SevenNet-0 (machine-learned potential) gives ordered TiPtGe₀.₅Si₀.₅ (Pmn2₁) (remark: without LO-TO splitting) a top optical phonon of 367 cm-1.